DFT results

Ag2ZnF5 (space group Cc), Hg substituting for Zn, 1 in 4
functional: GAM
remark: doubtful: it includes the strain energy of another functional's geometry
substitution energy: 2.61 eV